Calculated properties

When WZn₂O₄ in P4₁22, No. 91 is calculated with r2SCAN+U, the volume is 11 Å³ per atom.

When ReFeF₇ in C2/c, No. 15 is calculated with r2SCAN+U+rVV10, the volume is 15 Å³ per atom.

When Ga₁₄Cu₆Ni₁₂Sc₆Ge in R3, No. 146 is calculated with DFT (r2SCAN), the density is 7.47 g/cm³, the energy above competing phases is 28 meV/atom, the cohesive energy is 4.26 eV/atom and the states at Fermi level is 0.52 per eV per atom.

We ran DFT (r2SCAN) on RuCu₂O₅ in P1̄, No. 2 and found that its density is 6.30 g/cm³, its cohesive energy is 4.35 eV/atom and its states at Fermi level is 0.372 per eV per atom.

We ran DFT (r2SCAN) on chalcopyrite CGSe and found that its bulk modulus is 70 GPa. Experimentally, CuGaSe2 (I-42d) has a bulk modulus of 71 GPa (chalcopyrite).

When Cr2VO5 in C2/c is calculated with r2SCAN+U, the density is 4.97 g/cm³ and the energy above competing phases is 29 meV/atom.

We ran DFT (r2SCAN) on Sn₃Rh₃Fe₂Ti₂Hf in Imm2, No. 44 and found that its energy of formation is -0.6 eV per atom.

We ran DFT (r2SCAN) on Fe₆CdAg₄Cs₂F₂₆ in Cm, No. 8 and found that its energy of formation is -2.4 eV per atom.

We ran r2SCAN+U on VMg₇O₈ in P4/mmm, No. 123 and found that its bulk modulus is 170 GPa.

We ran DFT (r2SCAN) on Co₄ThLaB₄ in F222, No. 22 and found that its shear modulus is 64 GPa and its Young's modulus is 171 GPa.

When a (211)-oriented surface of L12 Pt₃Hf is calculated with DFT (r2SCAN), the surface energy is 2.3 J/m².

We ran r2SCAN+U+rVV10 on V₈Al₂YCs₃Si₁₄O₄₆ in P1, No. 1 and found that its density is 2.87 g/cm³ and its energy above competing phases is 59 meV/atom.